Computed values

* NaCu$_{3}$S$_{3}$ (P3m1), non-spin-polarized: DFT-r2SCAN density ρ 4.19 g/cm^3, atomisation energy per atom 3.55 eV per atom, electronic DOS g(E$_{F}$) 0.737 per eV per atom
* CeW$_{4}$O$_{13}$ (I4/mmm): DFT-r2SCAN density ρ 7.15 g/cm^3, energy above the convex hull of competing phases 133 meV per atom, atomisation energy per atom 6.46 eV per atom, electronic DOS g(E$_{F}$) 0.13 per eV per atom
* Sr$_{2}$Mn$_{3}$NiAs$_{4}$ (C2/m): DFT-r2SCAN density ρ 5.28 g/cm^3, energy above the convex hull of competing phases 71 meV per atom, atomisation energy per atom 3.75 eV per atom, electronic DOS g(E$_{F}$) 0.26 per eV per atom
* MnFe$_{2}$S$_{4}$ (Fd-3m): DFT-r2SCAN density ρ 3.82 g/cm^3, energy above the convex hull of competing phases 48 meV per atom, atomisation energy per atom 4.14 eV per atom, electronic DOS g(E$_{F}$) 0.10 per eV per atom
* CsRb$_{2}$Rh (Fm-3m): DFT-r2SCAN density ρ 4.51 g/cm^3, energy above the convex hull of competing phases 623 meV per atom, atomisation energy per atom 1.28 eV per atom
* Cs$_{2}$GeTeO$_{6}$ (P-31c): r2SCAN+rVV10 density ρ 4.90 g/cm^3, atomisation energy per atom 4.16 eV per atom
* Au$_{3}$Cl$_{3}$F$_{4}$ (P-1): r2SCAN+rVV10 density ρ 6.47 g/cm^3, energy above the convex hull of competing phases 36 meV per atom, atomisation energy per atom 2.69 eV per atom
* WMoCr$_{2}$Rh$_{6}$ (P2$_{1}$/m): DFT-r2SCAN density ρ 11.95 g/cm^3, energy above the convex hull of competing phases 36 meV per atom, atomisation energy per atom 5.50 eV per atom, electronic DOS g(E$_{F}$) 0.73 per eV per atom
* iron(III) oxyhydroxide (Pnnm): DFT-PBE density ρ 4.58 g/cm^3, energy above the convex hull of competing phases 85 meV per atom, atomisation energy per atom 4.46 eV per atom, electronic DOS g(E$_{F}$) 0.05 per eV per atom [expt.: FeO2H (goethite, Pnma): density = 4.26 g/cm³ (X-ray density)]
* Ca$_{3}$NH (P3m1): DFT-r2SCAN density ρ 2.17 g/cm^3, energy above the convex hull of competing phases 78 meV per atom, atomisation energy per atom 3.36 eV per atom, electronic DOS g(E$_{F}$) 0.16 per eV per atom
* Pb(AsF$_{6}$)F (C2/m): r2SCAN+rVV10 density ρ 5.35 g/cm^3, energy above the convex hull of competing phases 79 meV per atom, atomisation energy per atom 3.79 eV per atom
* Ca2ZrP2Cl2 (R-3m): DFT-PBE density ρ 2.81 g/cm^3, energy above the convex hull of competing phases 24 meV per atom, atomisation energy per atom 4.60 eV per atom, electronic DOS g(E$_{F}$) 0.05 per eV per atom
* thallium cobalt trichloride (P6$_{3}$/mmc): r2SCAN+U density ρ 4.96 g/cm^3, energy above the convex hull of competing phases 16 meV per atom
* Li2CuF6 (P42/mnm): DFT-r2SCAN density ρ 3.47 g/cm^3, energy above the convex hull of competing phases 26 meV per atom, atomisation energy per atom 3.52 eV per atom
* Tl2GeBr6 (Fm-3m): r2SCAN+rVV10 density ρ 6.06 g/cm^3, energy above the convex hull of competing phases 36 meV per atom, atomisation energy per atom 2.72 eV per atom
* ScFeSi (Pnma), non-spin-polarized: DFT-r2SCAN density ρ 4.93 g/cm^3, atomisation energy per atom 4.97 eV per atom, electronic DOS g(E$_{F}$) 1.124 per eV per atom
* IrSeBr (R-3), non-spin-polarized: r2SCAN+rVV10 density ρ 8.92 g/cm^3, atomisation energy per atom 4.26 eV per atom
* manganese metatitanate-II: r2SCAN+U density ρ 4.65 g/cm^3 [expt.: density = 4.68 g/cm³ (LiNbO3 structure (MnTiO3-II))]
* VI3 (P-1): r2SCAN+U+rVV10 density ρ 5.09 g/cm^3, energy above the convex hull of competing phases -5 meV per atom [expt.: VI3 (phase not stated): density = 5.14 g/cm³ (293 K, pycnometry)]
* NaVWO$_{6}$ (P3): DFT-PBEsol density ρ 5.18 g/cm^3
* BiBrCl$_{2}$ (Pnma): r2SCAN+D4 density ρ 5.21 g/cm^3, energy above the convex hull of competing phases 21 meV per atom
* Tb$_{3}$TiBi$_{5}$ (Pbcm): r2SCAN+rVV10 density ρ 10.01 g/cm^3, energy above the convex hull of competing phases 139 meV per atom, electronic DOS g(E$_{F}$) 0.49 per eV per atom
* Gd$_{4}$BiO$_{4}$Br (Cmmm): r2SCAN+rVV10 density ρ 8.35 g/cm^3, energy above the convex hull of competing phases -33 meV per atom, atomisation energy per atom 6.37 eV per atom
* RhCd (Pm-3m): DFT-r2SCAN density ρ 10.99 g/cm^3, energy above the convex hull of competing phases 36 meV per atom, atomisation energy per atom 3.37 eV per atom, electronic DOS g(E$_{F}$) 0.59 per eV per atom